Simulation summary

According to DFT-r2SCAN, a nanosheet of Si has a WF of 4.68 eV.
At the DFT (LDA) level, a nanosheet of VS$_2$ (in-plane uniaxial ε = +1.5%, ⊥ shortest lattice translation) shows a WF of 5.67 eV.
At the WC level, a nanosheet of NbSSe (remark: doubtful) shows a WF of 5.73 eV.
At the DFT-PBEsol level, a sheet of GeBiInTe4 (remark: doubtful) shows a WF of 4.35 eV.